DFT results

PdReCl6 in P-1; r2SCAN+rVV10; total magnetic moment per atom 0.0 Bohr magnetons per atom
Li2FeF6 in C2/m; r2SCAN+U; total magnetic moment per atom 0.0 Bohr magnetons per atom
EuPtCd₂Ge in I4mm, tetragonal; r2SCAN meta-GGA; total magnetic moment per atom 0.0 Bohr magnetons per atom
Ni₂Mn₃O₆ in C2, monoclinic; r2SCAN+U; total magnetic moment per atom 0.0 Bohr magnetons per atom
BaNi3Zn2Si3 in Cmcm; r2SCAN+rVV10; total magnetic moment per atom 0.0 Bohr magnetons per atom
Co₃In₂Sn in P6/mmm, hexagonal; r2SCAN meta-GGA; total magnetic moment per atom 0.0 Bohr magnetons per atom
TaNi2Os in Pmmn; r2SCAN meta-GGA; total magnetic moment per atom 0.0 Bohr magnetons per atom
YNi₄Al in Cmmm, orthorhombic; r2SCAN meta-GGA; total magnetic moment per atom 0.0 Bohr magnetons per atom